Computed values

At the HSE level, B on Si's site next to P on Si's site in α-quartz SiO2 (P3221) (charge -1, spin 1/2, about C1 symmetry, nucleus: O with 1 Si at 1.60 Å and 1 P at 1.75 Å, 1.75 Å from the atom with the most spin) (remark: this charge is never the stable one) shows a principal ¹⁷O hyperfine value (smallest in size) of -158 MHz, a principal ¹⁷O hyperfine value (middle in size) of -160 MHz, a principal ¹⁷O hyperfine value (largest in size) of -242 MHz and a core-polarization part of the isotropic ¹⁷O hyperfine coupling of 20.1 MHz.